First-principles data

CuAsSe2 (space group Pnma, orthorhombic)
functional: r²SCAN+rVV10 with the gap of HSE06, with independent particles
highest principal refractive index n_max (1550 nm): 4.85

B22P4S3 (space group R-3m, rhombohedral)
functional: r2SCAN meta-GGA
cell volume per atom: 10.0 A^3/atom

(10-10)-oriented Mo4N3H surface (space group P6_3/mmc, hexagonal)
functional: GGA-PBEsol
surface formation energy: 1.95 J m⁻²

BaMgCdAs2 (space group Cmme, orthorhombic), carriers: both
functional: HSE06 hybrid DFT
minimum vertical separation between the two highest valence bands near the VBM (HSE06): 0.66 eV
HSE06 contrast between electron and hole directions: 63.4
HSE06 mean effective mass m* of the heavier charge carrier: 0.34 m0

MnV2N3 (space group Cmcm, orthorhombic)
functional: r2SCAN meta-GGA
net magnetic moment μ: 0.00 μ_B/atom

Y(O2)F (space group P-6m2, hexagonal)
functional: r²SCAN+rVV10
ρ: 4.10 g/cc
energy relative to competing phases: 469 meV per atom
cohesive energy Ec: 5.45 eV atom⁻¹

LiAlSiS4 (space group C2221)
functional: r²SCAN+rVV10
ρ: 2.15 g/cc
energy relative to competing phases: 52 meV per atom
cohesive energy Ec: 4.32 eV atom⁻¹

Zn4Hf3O10 (space group Pmn2_1, orthorhombic)
functional: r2SCAN meta-GGA
cell volume per atom: 12.2 A^3/atom

PbPt2Al4O11 (space group P6_3mc, hexagonal)
functional: r2SCAN meta-GGA
ρ: 7.87 g/cc
cohesive energy Ec: 5.46 eV atom⁻¹

Mg4VS5 (space group I4/m, tetragonal), temperature: 300, grain: 20
functional: Boltzmann equation in r²SCAN+rVV10
remark: without scattering by spins
isotropic average of the lattice thermal conductivity tensor at 300 K (Boltzmann transport, r2SCAN meta-GGA): 15.01 W m⁻¹ K⁻¹
lattice contribution to the thermal conductivity along the least conducting axis at 300 K, calculated by solving the BTE with the r²SCAN functional: 14.42 W m⁻¹ K⁻¹
κL anisotropy (max/min) at 300 K from the r²SCAN phonon BTE: 1.12
direction-averaged lattice thermal conductivity κL for 20 nm grains at 300 K from dispersion-corrected r2SCAN: 5.8 W m⁻¹ K⁻¹

(010)-oriented BaPbSi2O6 surface (space group Cmcm, orthorhombic)
functional: r2SCAN meta-GGA
surface formation energy: 0.66 J m⁻²

Cu4SiS5 (space group I-4), (101) surface
functional: r2SCAN meta-GGA
surface formation energy: 0.54 J m⁻²

LiMgScWN4 (space group Pc, monoclinic)
functional: r2SCAN meta-GGA
static dielectric constant κ: 12.8

Hg3As2S6 (space group P-3, trigonal)
functional: r²SCAN+rVV10
computed min. direct gap: 1.74 eV

MgAs2 (space group I4122)
functional: r2SCAN meta-GGA
computed energy gap: 1.17 eV

GdAu3O6 (space group C2/c)
functional: r2SCAN meta-GGA
computed energy gap: 1.60 eV